{"compound": "SnCu₂MgTe₄", "space_group": "I-4, no. 82", "system": "Mg_Sn⁰ defect, 32-atom cell, from the pure elements", "method": "RPBE", "remark": "doubtful: it includes the strain energy of another functional's geometry", "defect formation energy [eV]": -0.68}
{"compound": "BN", "space_group": "P-6m2, no. 187", "system": "free-standing 2D crystal, 3 layers", "method": "r²SCAN+rVV10", "energy of cleavage [J/m2]": 0.41}